Task: estimate the r2SCAN+rVV10 result for Hg1 Se1 [P6_3/m, #176].
Answer: principal EFG component Vzz at the Hg site 49.1 ×10²¹ V/m², asymmetry parameter of the electric field gradient at Hg 0.26, Hg quadrupolar coupling constant CQ (absolute value) 460 MHz and highest Hg NQR frequency 232 MHz